We ran MACE-MPA-0 (machine-learned potential) on the neutral arsenic vacancy (site 2 of 6) in monoclinic GaAlAs2 in Cm (36-atom cell, from the pure elements) and found that its formation energy is 3.33 eV.

When cubic MnCoAlSi in F-43m is calculated with GGA-PBE, the lattice constant a is 5.639 Å, the density is 6.259 g/cm³, the mean distance to the nearest neighbour is 2.442 Å and the mean distance from Co to its 8 nearest neighbours is 2.442 Å.

We ran LDA on orthorhombic germanium(II) sulfide (remark: doubtful: it includes the strain energy of another functional's geometry) and found that its formation energy is -0.35 eV/atom. Measurements on it find a formation enthalpy of -69 kJ/mol (298 K).

We ran SCAN on hexagonal HfZr5N6 in P-6m2 and found that its density of states within about 0.4 eV of the Fermi level is 0.256 states/eV per atom.

When B1 caesium chloride is calculated with r2SCAN+D3(BJ) (remark: doubtful: it includes the strain energy of another functional's geometry), the formation energy is -2.30 eV/atom. Experimentally, CsCl (II) has a formation enthalpy of -433 kJ/mol (298 K).

When monoclinic Sb4Se2STe3 in C2/m is calculated with GGA-PBEsol, the formation energy is -0.18 eV/atom.

When the (111) surface of cubic dipotassium telluride (K2Te) in Fm-3m (14.3 Å film) is calculated with HSE06@PBE, the calculated smallest direct gap is 2.809 eV.

When the (11-20) surface of hcp hafnium metal (8.0 Å film) is calculated with PET-OMat-S (machine-learned potential), the surface energy is 1.84 J/m2.

When orthorhombic Ti2V4TaNbSi8 in Amm2 is calculated with AM05 (remark: doubtful: it includes the strain energy of another functional's geometry), the formation energy is -0.47 eV/atom.

We ran MACE-MPA-0 (machine-learned potential) on HfZr3O8 in C222 and found that its formation energy is -3.56 eV/atom.

We ran MACE-MPA-0+D3(BJ) (machine-learned potential) on a sheet of HfSn3S8 in P-3m1 (3 layers) and found that its cleavage energy is 0.41 J/m2.

We ran PBE+rVV10L on the (0001) surface of C40 niobium digermanide (9.1 Å film) and found that its density of states within about 0.2 eV of the Fermi level is 0.875 states/eV per atom.